Simulation summary

Formula & System & Functional & Remark & Result \\
\hline
thermal ALD of ZrSi2 on Si-terminated ZrSi2(021) (axes c < a < b) from Zr(N(CH3)2)3Cp, then SiH2Cl2 & doses: 10 Pa for 2 s then 100 Pa for 10 s, with 5 s purges & a mean-field microkinetic model on r2SCAN+rVV10//rev-vdW-DF2 (worse than guessing on published processes) & this model missed its lab check; the model has no sink for the precursor's carbon, so any that stays limits growth; some by-products' volatility is assumed; no growth of ZrSi2, with solid Si3N4 favoured; that may be false, as this functional puts deposition too far uphill & net growth per cycle of silicon at a deposition temperature of 100 °C 0.00 atoms/nm²; net growth per cycle of zirconium at a deposition temperature of 100 °C 0.00 atoms/nm² \\
thermal ALD of TiSi₂ on Si/Ti-terminated C54-TiSi₂(131) (axes a < b < c) from Ti(CH₃)Cl₃, then Si₂Cl₆, then H₂ & doses: 10 Pa for 2 s then 100 Pa for 10 s then 100 Pa for 10 s, with 5 s purges & a mean-field microkinetic model on r2SCAN+rVV10//rev-vdW-DF2 (worse than guessing on published processes) & this model missed its lab check; depends on steps whose barriers are unknown; growth from the precursor alone may be false; the model has no sink for the precursor's carbon, so any that stays limits growth; saturation is unsure, as dense layers rebuild the surface; self-limited growth, off the film's composition & net growth per cycle of silicon at a deposition temperature of 300 °C 0.62 atoms/nm²; net growth per cycle of titanium at a deposition temperature of 300 °C 0.56 atoms/nm²; net growth per cycle of silicon at a deposition temperature of 400 °C 1.3 atoms/nm²; net growth per cycle of titanium at a deposition temperature of 400 °C 1.2 atoms/nm² \\
thermal atomic layer deposition of Ti₅Si₃ from TiCl₄ followed by Si₃H₈ on the mixed Si/Ti-terminated Ti₅Si₃(0001) surface & doses: 10 Pa for 2 s then 100 Pa for 10 s, with 5 s purges & a mean-field microkinetic model on optB88-vdW//rev-vdW-DF2 (worse than guessing on published processes) & this model missed its lab check; some by-products' volatility is assumed; no growth of Ti5Si3; that may be false, as this functional puts deposition too far uphill & net growth per cycle of silicon at a deposition temperature of 100 °C 0.00 atoms/nm²; net growth per cycle of titanium at a deposition temperature of 100 °C 0.00 atoms/nm²; net growth per cycle of silicon at a deposition temperature of 200 °C 0.00 atoms/nm²; net growth per cycle of titanium at a deposition temperature of 200 °C 0.00 atoms/nm²; net growth per cycle of silicon at a deposition temperature of 300 °C 0.23 atoms/nm²; net growth per cycle of titanium at a deposition temperature of 300 °C 0.12 atoms/nm² \\
thermal ALD of NiSi2 on Si-terminated NiSi2(111) from Ni(CH2CHCH2)2, then Si2Cl6, then H2 & doses: 10 Pa for 2 s then 100 Pa for 10 s then 100 Pa for 10 s, with 5 s purges & a mean-field microkinetic model on rev-vdW-DF2 (worse than guessing on published processes) & this model missed its lab check; growth from the precursor alone may be false; the model has no sink for the precursor's carbon, so any that stays limits growth; saturation is unsure, as dense layers rebuild the surface; unlimited, CVD-like growth from an endless supply of gas, off the film's composition, with solid C favoured & net growth per cycle of silicon at a deposition temperature of 300 °C 0.010 atoms/nm² \\